First-principles data

K2LaNpO6 (I4/m) was studied in HSE06, where its calculated energy gap equals 3.2 eV. CsAgCd3S4 (R3m) was studied in HSE06, where its calculated energy gap equals 0.9 eV. Within an optimally tuned hybrid with spin-orbit coupling, elpasolite-type Rb2NaAlF6 is found to have a calculated energy gap of 13.1 eV. Experimentally, TlCl (CsCl structure, Pm-3m) has a band gap of 3.25 eV (4.2 K, indirect, X6+ to R6-). thallium monochloride (P-6m2) was studied in HSE06, where its calculated energy gap equals 3.1 eV.